H-covered RuAl(110) at a coverage of 16.0 H atoms/nm², starting from the clean surface, in-plane supercell area: 1.00 nm2 / r2SCAN+rVV10 (remark: r2SCAN+rVV10's magnetism here may be an artefact) / number of broken back bonds per cell: 0.0
α-cristobalite SiO2(101) slab with single (Q3) silanols at a coverage of 4.9 nm⁻², O atom (in C10H25HfN2O; bonded to C and Hf; accepting an H bond from O) of the adsorbed product of the step O-Hf(NEtMe)3* + tBuOH → O-Hf(NEtMe)2(OtBu)* + HNEtMe (earlier: Hf(NEtMe)4 binds at O-H and loses NEtMe as HNEtMe), at a coverage of 0.61/nm² / HSE06 ΔSCF on r2SCAN+rVV10 geometries (remark: its lab check passed, but had no case like this; the product may have lower forms) / O 1s XPS binding energy referred to the vacuum level of the surface before adsorption and calibrated to a single measured peak: 536.29 eV / binding energy offset of the oxygen 1s photoemission peak from the substrate's own peak: -1.66 eV
a 4-layer stack of BN in Ab Ca Ac Cb stacking, sites lettered from the bottom, anions in capitals / rev-vdW-DF2 (remark: not checked against measurements) / cell parameter a (kept at the isolated-layer value): 2.509 angstrom / binding energy per pair of adjacent layers: 21.11 meV Å⁻² / electrostatic potential of the top vacuum region relative to the bottom one: 0.0 mV / P_2D (out of plane, positive upward): 0.000 pC/m
bare Si(100), with buckled dimers (p(2×2)), band of the symmetric C-H stretch of CH3 bonded to N (2 modes per cell) at the reacting site after the step SiMe3(NMe2) → SiMe3* + NMe2*, 1.2 nm² cell / DFT (PBEsol) (remark: the product may have lower forms) / mean internuclear distance r of the bonds taking part in the stretch: 1.112 angstrom
gas-phase DEA channel GeH2(CH=CH2) + e⁻ → C2H3⁻ + GeH2 / ωB97M-V//ωB97X-D3(BJ) (remark: not checked against measurements) / thermochemical onset at 0 K: 1.79 eV
Br atom transfer from adsorbed SiBr4 to the Si-terminated (112) surface of tetragonal WSi2, leaving SiBr3* / optB88-vdW//rev-vdW-DF2 (remark: not checked against measurements) / reaction energy with each species adsorbed separately: -1.69 eV
SiI2OC(CH3)(CHC(CH3)(O)) adsorbed on Si-terminated NiSi2(111) / rev-vdW-DF2 / longest Si–I bond in the adsorbed species: 2.52 angstrom
the gas-phase reaction SnCl4(OH2) → SnCl4 + H2O / a collision-limit estimate on PBE0-D3(BJ) (remark: not checked against measurements; at the collision or kT/h limit) / log10 of an upper bound on the high-pressure rate constant in s⁻¹ at 200 °C: 13.0
InGaZnO4 in a low-density amorphous state at 5.53 g/cm³, In atom (bonded to 6 O at 2.11 to 2.30 Å), quenched structure 2, no defects / LAK on r2SCAN geometries (remark: such values missed their lab check, which had only other elements; a learned potential made the glass) / ¹¹⁵In quadrupolar coupling constant C_Q: -125 MHz
unsupported 6-cation-layer (001) slab cleaved from ferroelectric o-ZrO2 (Pca21), polar c axis, 1×2 supercell, 3 OH⁻ adsorbed on the positive surface and as many H⁺ on the negative surface per 53 Å² cell / HSE06 on r2SCAN+rVV10 geometries (remark: not checked against measurements) / total energy of the corresponding bulk phase relative to the bulk m-phase (P21/c): 62.7 meV per cation
chlorine incorporated in place of oxygen in an amorphous In-Ga-O network (In-to-Ga ratio of 1 to 5), O site originally coordinated by three Ga atoms at 1.87, 1.91 and 1.92 Å / DD-PBE0 (remark: a learned potential made the glass; not checked against measurements; one site in one model) / energy of reaction of ½Cl2 with the oxygen vacancy of charge 0 to give a filled site of charge +1 (Fermi level at the bottom of the conduction band, negative if energetically favourable): -1.08 eV / energy of reaction of ½Cl2 with the oxygen vacancy of charge +2 to give a filled site of charge +1 (Fermi level at the bottom of the conduction band, negative if energetically favourable): -1.71 eV
Sm-doped antipolar orthorhombic Pbca ZrO2 with 12.5% Sm on the cation sites and 3.12% charge-compensating O vacancies on the O sites, zero stress, one Zr28Sm4O62 special quasirandom structure (SQS) / r2SCAN+rVV10 (remark: not checked against measurements; a more distorted form of the stress-free polar phase is lower) / energy relative to the polar orthorhombic Pca2_1 phase: -17.9 meV per formula unit
(CH3)3CNH2 adsorbed on the Cu(111) surface / r2SCAN+rVV10//rev-vdW-DF2 (remark: the same calculation in rev-vdW-DF2 missed its lab check on binding energies) / harmonic-oscillator adsorption free energy at 10 Pa, 200 °C: 0.17 eV / harmonic-oscillator adsorption free energy at 10 Pa, 300 °C: 0.43 eV / harmonic-oscillator adsorption free energy at 10 Pa, 400 °C: 0.68 eV
Si at the Σ5 (210)[001] symmetric tilt grain boundary in fcc Rh, substitutional (Rh replaced), solute loading 6.19 atoms per nm² / DFT (r2SCAN) (remark: the solute changed the boundary's structure) / min. Si-Rh interatomic distance, d_min: 2.34 angstrom / net atomic charge of the Si solute from Bader analysis: 1.05 e / Δδ_n (normal expansion, relative to clean GB): -0.33 angstrom
gas-phase dissociative electron attachment e⁻ + Pd(allyl)(NH2) → Pd(allyl) + NH2⁻ / ωB97M-V//ωB97X-D3(BJ) (remark: not checked against measurements; unsure, as CCSD(T) disagrees) / thermochemical onset at 0 K: 2.06 eV
the gas-phase reaction SCl2 → SCl + Cl / a collision-limit estimate on CCSD(T)//PBE0-D3(BJ) (remark: not checked against measurements) / log10 of an upper bound on the high-pressure rate constant in s⁻¹ at 200 °C: -10.8 / log10 of an upper bound on the high-pressure rate constant in s⁻¹ at 300 °C: -6.1 / log10 of an upper bound on the high-pressure rate constant in s⁻¹ at 400 °C: -2.8